At the a collision-limit estimate on r2SCAN-D4//PBE0-D3(BJ) level, the gas-phase reaction InCl2(OMe) → InCl2 + OMe (remark: not checked against measurements) shows a log10 of the upper-bound first-order rate constant (s⁻¹) in the high-pressure limit at 200 °C of -10.0, a log10 of the upper-bound first-order rate constant (s⁻¹) in the high-pressure limit at 300 °C of -5.0 and a log10 of the upper-bound first-order rate constant (s⁻¹) in the high-pressure limit at 400 °C of -1.5.